[PBEsol+SOC] gamma-TiCu: density of states within about 0.2 eV of the Fermi level = 0.618 states/eV per atom
[vdW-DF-C09] monoclinic CoNiI4 (space group #12): density of states within about 0.2 eV of the Fermi level = 0.802 states/eV per atom, spin polarisation near the Fermi level = 33.90 %, largest spin moment on one atom = 1.133 μB
[PBE+D3(BJ)] tetragonal In2SbBi (space group #99) (remark: doubtful): density of states within about 0.2 eV of the Fermi level = 0.327 states/eV per atom
[DFT-r2SCAN] hexagonal ordered Ti0.5Zr0.5C (space group #186) (remark: doubtful): density of states within about 0.2 eV of the Fermi level = 0.060 states/eV per atom
[r2SCAN+rVV10] BaTaO3 (space group Pm-3m): density of states within about 0.2 eV of the Fermi level = 0.230 states/eV per atom
[GFN1-xTB (tight binding)] 3R-NbS2 (space group R3m) (remark: doubtful: it relaxed to a cell whose proportions differ from the given one's by over 8%): density of states within about 0.2 eV of the Fermi level = 1.406 states/eV per atom, mean Fermi velocity = 1.155 10⁵ m/s, elastic constant C11 = 105.7 GPa, elastic constant C12 = 40.15 GPa, elastic constant C13 = 22.86 GPa, elastic constant C33 = 159.0 GPa
[DFT (LDA)] cubic FeIr3 (space group #221) (remark: not the ground state): density of states within about 0.2 eV of the Fermi level = 1.514 states/eV per atom, spin polarisation near the Fermi level = 11.08 %, largest spin moment on one atom = 1.425 μB
[DFT-PBEsol] cubic double perovskite Ba2NaOsO6: density of states within about 0.2 eV of the Fermi level = 0.479 states/eV per atom, largest spin moment on one atom = 0.000 μB